ωB97M-V//ωB97X-D3(BJ) predicts that the gas-phase dissociation Pt(CO)3(SMe2) → Pt(CO)3 + Me2S (remark: not checked against measurements) has a bond dissociation energy at 0 K of 0.45 eV.

ωB97M-V//ωB97X-D3(BJ) gives the gas-phase dissociation In(OH)(Me-amd)2 → In(OH)(Me-amd) + Me-amd (Me-amd: N,N'-dimethylacetamidinato) (remark: not checked against measurements) a bond dissociation energy at 0 K of 3.30 eV.

B2GP-PLYP-D3(BJ)//ωB97X-D3(BJ) predicts that the gas-phase dissociation Ni(OH)(iPr-amd) → Ni(iPr-amd) + OH (iPr-amd: N,N'-diisopropylacetamidinato) (remark: not checked against measurements) has a bond dissociation energy at 0 K of 3.41 eV.

ωB97M-V//ωB97X-D3(BJ) gives the gas-phase dissociation Co(NH2)(cod) → Co(NH2) + cod (cod: 1,5-cyclooctadiene) (remark: not checked against measurements; spin-contaminated) a bond dissociation energy at 0 K of 1.85 eV.